{"formula": "interstitial H in amorphous Sn-Zn oxide (Sn:Zn = 1:1)", "case": "18 sampled sites that can trap electrons, Fermi level at the conduction band minimum", "xc": "r²SCAN", "remark": "a learned potential made the glass; not checked against measurements", "percentage of sites whose stable charge state is +1 [%]": 100}
{"formula": "V_O containing one H in amorphous Al_1Sn_2Zn_4O_x", "case": "6 sampled sites that can trap electrons, Fermi level at the conduction band minimum", "xc": "HSE", "remark": "a learned potential made the glass; not checked against measurements", "percentage of sites whose stable charge state is +1 [%]": 83, "percentage of sites whose stable charge state is -1 [%]": 17}